DFT results

| crystal | space group | case | theory | remark | result |
|---|---|---|---|---|---|
| clean W(110) surface | - | butanal adsorbed, 1.13 nm² cell, gas at 10 Pa | transition-state theory on optB88-vdW//r²SCAN+rVV10 | not checked against measurements | log₁₀ of the equilibrium fractional surface coverage of the undissociated molecule at 250 °C, reactions excluded 0.0 |
| Sc–Xe pair (neutral atoms, isolated) | - | lowest electronic state found, relative to the separate atoms | scalar-relativistic r²SCAN | not checked against measurements | potential energy of interaction with the atoms 0.25 Å apart 11461.6 eV; potential energy of interaction with the atoms 0.3 Å apart 7386.7 eV; potential energy of interaction with the atoms 0.35 Å apart 4993.4 eV; potential energy of interaction with the atoms 0.4 Å apart 3518.3 eV; potential energy of interaction with the atoms 0.45 Å apart 2564.9 eV; potential energy of interaction with the atoms 0.5 Å apart 1909.1 eV |
| β-Si₃N₄ | - | O-P pair (ON–PSi), charge +1, spin 1/2, on the N site with 3 Si at a mean 1.73 Å, about Cs symmetry, nucleus: Si with 4 N at 1.70 to 1.78 Å, 2.89 Å from the atom with the most spin, mean of 2 alike | hybrid DFT (HSE06) | this charge is never the stable one; the isotropic part lacks core polarization | Si-29 contact hyperfine constant 3.40 MHz; b(²⁹Si) (A∥ = a + 2b) -0.47 MHz |
| alpha-quartz SiO₂ | - | Ge-O pair (Ge_Si–Oᵢ), charge +2, spin 1, about C1 symmetry, nucleus: Ge with 4 O at 1.69 to 1.91 Å, part of the defect, 3.3 Å from the atom with the most spin | PBEsol on HSE06 geometries | the isotropic part lacks core polarization | ⁷³Ge Fermi contact hyperfine interaction 0.41 MHz; ⁷³Ge axial hyperfine parameter b (defined by A∥ = a + 2b) -0.06 MHz |
| MgO | Fm3̄m | PKA on the Mg sublattice, bonded to 6 O, 184-atom cell at 0 K, kicked along [-0.1 0.11 -1], 8° from pointing at a bonded neighbour, on a line that passes 0.3 Å from the O atom 2.1 Å ahead | r²SCAN molecular dynamics | this method missed its lab check in oxides; from the kinematics of one head-on collision with a free atom | lowest H ion impact energy that can deliver the threshold recoil for any residual damage 608 eV; lowest He ion impact energy that can deliver the threshold recoil for any residual damage 192 eV; lowest B ion impact energy that can deliver the threshold recoil for any residual damage 109 eV; lowest F ion impact energy that can deliver the threshold recoil for any residual damage 94.4 eV; lowest Ar ion impact energy that can deliver the threshold recoil for any residual damage 98.9 eV; lowest As ion impact energy that can deliver the threshold recoil for any residual damage 126 eV |
| one Ta atom on free-standing monolayer 1T-ZrS2 with one S vacancy in the upper face | - | - | rev-vdW-DF2 on r²SCAN+rVV10 geometries | the same calculation in r2SCAN+rVV10 missed its lab check; a lower state that displaces an atom of the sheet isn't counted | E_b at the lowest-energy site, relative to the free atom (positive = bound) 6.36 eV; energy at the global minimum site vs. adatom on the pristine sheet -0.28 eV |
| gaseous Si(NH2)(NMe2) | - | name: amido(dimethylamido)silicon | ωB97X-D3(BJ) | - | central atom–ligand distance d(Si–N) 1.722 Å; N–Si–N valence angle 103 deg |
| Ba-doped m-Hf₀.₅Zr₀.₅O₂ (P21/c), 3.12 cat% Ba, with 1.56% compensating O vacancies | - | stress-free, one quasi-random Zr16Hf15BaO63 cell | r²SCAN+rVV10 | not checked against measurements | smallest pseudocubic lattice constant 5.108 Å; middle pseudocubic lattice parameter 5.235 Å; longest pseudocubic lattice parameter 5.281 Å |
| amorphous multicomponent oxide with In, Ga and Zn cations in a mole ratio of 2:3:1 | - | In atom (neighbours O at 2.13, 2.16, 2.16 and 2.25 Å; nearest metal In at 3.29 Å; 2.28 Å from the defect) with the most spin in its sphere at an O vacancy (charge +1; the missing O was bonded to 2 In and 1 Ga; nearest metals In at 2.3 Å, In at 2.4 Å, Ga at 2.9 Å, In at 3.0 Å and Zn at 3.4 Å) | DFT (r2SCAN) | a learned potential made the glass; it may ionize in a larger cell; this form is never the stable one in HSE06 | s-projected atomic spin population (PAW sphere) 0.181 electrons; p-projected spin density integrated over the atomic PAW sphere 0.057 electrons; spin-up minus spin-down d occupation in the atom's PAW sphere -0.002 electrons |
| Pca21 ZrO₂(001) capacitor with NiO₂-terminated LaNiO₃(001) electrodes under short-circuit boundary conditions | - | 8 cation planes thick, cubic perovskite LaNiO3 strained to fit the film, abrupt single-domain model, polarization counted from cubic fluorite | r²SCAN+rVV10 | this method missed its lab check; the electrode is strained by up to 5.7%; an electrode reconstructed; carriers spilled into the film in r2SCAN+rVV10, so barriers and fields reflect a pinned band edge, not the interface; includes any change in the interface's bonding | change in electron Schottky barrier height on polarization reversal (P away from minus toward the electrode) 0.40 eV; Φ_n(P away from electrode) − Φ_n(P toward electrode), scaled to a thick film 0.43 eV; effective electrode screening length (λ_eff) 0.035 Å |
| clean monoclinic HfO₂(1̄11) surface | - | Cl atom (bonded to Ti, and to Hf of the surface; one of 3 alike) of intact adsorbed TiCl4, coverage 0.76 per nm² | r²SCAN ΔSCF on r²SCAN+rVV10 geometries | not checked against measurements | Cl 2p3/2 core-electron binding energy shift (ΔCEBE) relative to Cl bound to Ti in an isolated TiCl₄ molecule -1.78 eV; initial-state contribution to the Cl 2p3/2 core-level shift relative to Cl bonded to Ti in gas-phase TiCl₄ -0.63 eV; screening contribution to the Cl 2p3/2 binding energy shift with respect to Cl bound to Ti in gaseous TiCl₄ -1.15 eV |
| PdIn | Pm3̄m | r2SCAN structure | r²SCAN + spin-orbit coupling + Boltzmann transport with a constant mean free path | the same calculation in r2SCAN missed its lab check | ordinary R_H at 295 K (low-field limit, negative if electron-like) 0.652 ×10⁻¹⁰ m³/C |
| Br substituting for one Mo atom at a depth of 0.6 Å in Si-terminated Mo₃Si(110) | - | Br relaxes off the site | rev-vdW-DF2 | this method missed its lab check on pure metals; metastable, as the impurity lies lower away from the site | incorporation energy of Br in place of Mo (Br supplied by gaseous HBr minus ½ H₂, displaced atom going to crystalline Mo) 0.94 eV; energy change on moving the impurity to this site from an equivalent site 4.1 Å below the surface -3.55 eV |
| gas-phase dissociative electron attachment e⁻ + Ni(CO)(PMe3) → Ni(PMe3)⁻ (as loosely held pieces) + CO | - | - | r²SCAN-D4//ωB97X-D3(BJ) | not checked against measurements; the double hybrid and the other functionals disagree | 0 K thermochemical threshold energy 2.87 eV |
| extra Zn atom in amorphous SiOₓ with x = 1.75 | - | charge 0, mean over cells | DFT (r2SCAN) | the glass is a bond-switching model | total magnetization at the starting point of the migration path 0 Bohr magnetons; distance between Zn and the closest neighboring atom in the initial configuration for migration 3.53 Å; strain energy of the amorphous host at the initial state of the hop 0.01 eV |
| amorphous InGaZnO4 | - | In atom (with a share of the trapped electrons; neighbours O at 2.14, 2.18 and 2.24 Å; nearest metal Zn at 2.94 Å; 2.59 Å from the defect) at interstitial H (charge -1; as a hydroxyl; nearest metals Zn at 2.4 Å, In at 2.6 Å, In at 2.6 Å, Zn at 2.8 Å and In at 3.2 Å) | HSE06 on r²SCAN geometries | such values missed their lab check, which had only other elements; a learned potential made the glass; it may ionize in a larger cell; metals trap two of the electrons, and in HSE06 such forms are almost never as stable as charge +1; includes a lasting rearrangement of the glass | indium-115 quadrupolar coupling C_Q 201 MHz; electric-field-gradient (EFG) asymmetry η 0.66 |
| Mg-doped m-Hf₀.₅Zr₀.₅O₂ (P21/c), 3.12 cat% Mg, with 1.56% compensating O vacancies | - | clamped to the polar phase's (111) plane at +1% biaxial strain, in its own lowest orientation, one quasi-random Zr16Hf15MgO63 cell | DFT (r2SCAN) | not checked against measurements | smallest pseudocubic lattice constant 4.951 Å; middle pseudocubic lattice parameter 5.103 Å; longest pseudocubic lattice parameter 5.306 Å |
| amorphous multicomponent oxide with In, Ga and Zn cations in a mole ratio of 2:1:1 | - | Zn atom (neighbours O at 1.94, 2.00 and 2.09 Å; H at 1.54 Å; nearest metal Ga at 3.03 Å; 1.54 Å from the defect) at interstitial H (charge -1; as H on metal; nearest metals Zn at 1.5 Å, Ga at 2.1 Å, In at 2.6 Å, In at 3.2 Å and Ga at 3.5 Å) | HSE06 ΔSCF on r²SCAN geometries | not checked against measurements; a learned potential made the glass; usually not the lowest form at this charge; without the cell's charged background, about 0.2 eV higher per unit of positive charge | Zn 2p binding energy relative to the average for zinc in the defect-free film 0.01 eV |
| substitutional Cr–Se vacancy complex, with Cr at the Mo site, in freestanding monolayer 2H-MoSe₂ | - | - | hybrid DFT (HSE06) | a hybrid suits the metal reservoir poorly; a lower bound, as the guest's own compounds aren't counted; not checked against measurements | ΔE_f, neutral charge state, Mo-rich, Cr supplied by bcc Cr 2.68 eV; ΔE_f, neutral charge state, Se-rich, Cr supplied by bcc Cr 1.52 eV |
| amorphous SiOC (9 at.% C, no H, modeled as Si₄₂C₁₀O₆₄) | - | one H2 molecule | r²SCAN+rVV10 | not checked against measurements; the glass is a bond-switching model | median lowest-site insertion energy E_ins (5 cells, free-gas reference, negative = bound) -0.13 eV; E_sol + ΔZPE (lowest-energy site, free-gas reference, negative if bound, median of 5 cells) -0.07 eV |
| InGaZnO₄ (R3m) containing 3.1×10²¹ cm⁻³ of Hf_In defects (25% of In sites) | - | crystal with Ga and Zn in separate layers, periodic array of neutral dopants, at the undoped r2SCAN lattice, no spin-orbit coupling | TASK on r²SCAN geometries | not checked against measurements | average energy above the valence band maximum of the Hf d level in the conduction band 6.07 eV; Hf d-band minimum in the conduction band (relative to E_V) 4.99 eV; top of the Hf d states in the conduction band, measured from the valence band maximum 7.48 eV; fractional occupancy f of the Hf d resonance in the conduction band 0.0 %; dopant (Hf) contribution to the Hf d level within the conduction band (CB) 50 % |
| elementary step SiF₂* + * → SiF* + F* on Mo(110) | - | - | r²SCAN+rVV10//rev-vdW-DF2 | the same calculation in rev-vdW-DF2 missed its lab check | activation energy from the adsorbed reactant 0.34 eV; saddle-point energy with respect to the gaseous reactant -2.55 eV |
| In₂O₃ (amorphous) | - | - | DD-PBE0 on r²SCAN+rVV10 cells | a learned potential made the glass | calculated HOMO–LUMO gap including tail states 2.64 eV |
| gaseous ZrH(NHMe)3 | - | name: hydridotris(methylamido)zirconium | ωB97M-V without VV10//ωB97X-D3(BJ) | - | total dipole moment 2.46 D |
| 180° domain wall parallel to (213̄0) in BeO (wurtzite, P6_3mc) | - | an IDB* with a kink every 2½ cells, whose step moves those kinks, at -4% biaxial strain across the polar axis | r²SCAN+rVV10 | not checked against measurements | DW energy 307.4 mJ/m²; Peierls barrier of the domain wall per unit area 256.6 mJ/m²; critical electric field for barrier-free rigid-wall translation at 0 K 40 MV/cm; change in polarization across the domain wall 275.4 μC/cm2 |
| gaseous BMe3(PH3) | - | name: trimethyl(phosphine)boron | CCSD(T)//ωB97X-D3(BJ) | not checked against measurements; the ion is at best metastable; a dipole-bound anion wouldn't show in this basis | EA_ad (anion is a loosely bound fragment complex) -0.06 eV |
| slab model of the monoclinic Hf₀.₅Zr₀.₅O₂ (1̄11) surface (P21/c, free-standing, 6 cation layers) | - | Hf and Zr in alternate planes, bare, doped with 2 Y for Hf and 1 O vacancy per 44 Å² cell, dopants in the middle layers | r²SCAN+rVV10 | not checked against measurements; the k-mesh can miss a band edge | ionization energy of the surface with the higher vacuum level 6.89 eV; ionization energy of the surface with the lower vacuum level 6.47 eV; depth of the conduction band minimum below the higher of the two surface vacuum levels 3.41 eV; electron affinity relative to the lower of the film's two vacuum levels 2.99 eV; calculated band gap (counting any surface states) 3.5 eV |
| ThCr2Si2-type YIr₂Si₂ | - | r2SCAN structure | r²SCAN + Boltzmann transport with a constant mean free path | not checked against measurements | transverse orbital magnetoresistance Δρ/ρ at Bλ = 100 T nm (averaged over three axes) 0.48 %; transverse orbital magnetoresistance Δρ/ρ at Bλ = 1000 T nm (averaged over three axes) 17 %; orbital magnetoresistance with field parallel to current (average of three axes, B times mean free path = 100 T nm) 0.29 %; orbital magnetoresistance with field parallel to current (average of three axes, B times mean free path = 1000 T nm) 11 % |
| ZrN | Fm3̄m | H at an interstitial site (Hᵢ), most stable site, H next to 4 Zr and 4 N, H taken from H2 gas | PBEsol on rescaled r²SCAN geometries | not checked against measurements | solution energy E_sol excluding zero-point energy 1.34 eV; ΔE_sol (with r2SCAN ZPE correction) 1.47 eV |
| reaction Ni(dmap)* → Ni* + dmap* on Ni-terminated δ-Ni2Si(100) (axes b < a < c) | - | dmap: 1-dimethylamino-2-propoxide | r²SCAN+rVV10//rev-vdW-DF2 | the same calculation in rev-vdW-DF2 missed its lab check | activation energy from the adsorbed reactant 1.31 eV |
| free-standing wz-ZnO(101̄0) (bulk space group P6_3mc, thickness of 6 cation layers) | - | 2×1 cell, bare | r²SCAN+rVV10 | not checked against measurements | polar displacement at the film center normalized to the bulk value (along the bulk polar direction) 101 %; modulus of the in-plane polar displacement u_IP (cations relative to anions, slab centre) 0.629 Å; magnitude of the out-of-plane cation off-centering relative to the anions at the slab center 0.001 Å |
| gaseous AsHPh | - | name: hydrido(phenyl)arsenic | ωB97M-V//ωB97X-D3(BJ) | not checked against measurements | vertical IP 7.69 eV; IE_ad 7.60 eV; EA_v 1.31 eV; EA (adiabatic) 1.37 eV; vertical electron detachment energy of the anion 1.37 eV |